| compound | space group | case | measured | functional | remark | ionization energy [eV] |
|---|---|---|---|---|---|---|
| HSi3 | - | nanosheet, Br-terminated in place of the outermost H | - | DFT (PBEsol) | - | 5.07 |
| monoclinic GaInSe2 | Pm, no. 6 | nanosheet, 2-layer | - | DFT-LDA | doubtful | 5.81 |
| trigonal Ge3Si2Sn | P3m1, no. 156 | (11-20) surface, 4.0 Å film with H-terminated surfaces | - | DFT (PBEsol) | - | 4.95 |
| InGaAs2 | P3m1 | (11-20) surface, 10.3 Å film | - | r2SCAN meta-GGA | - | 5.22 |
| trigonal Ga2SSe | P-3m1, no. 164 | nanosheet, 1-layer slab | - | PBEsol+D3(BJ) | doubtful | 6.20 |
| rock-salt FK | - | (001) surface, 21.2 Å thin film | FK (Fm-3m): ionisation energy = 10.44 eV (photoelectric threshold) | DFT-LDA | - | 6.41 |
| CdCl3IMg | - | nanosheet | - | HSE06@PBE | - | 7.52 |
| PbCdSSe | P3m1 | (11-20) surface, 4.1 Å film | - | rVV10 | - | 5.30 |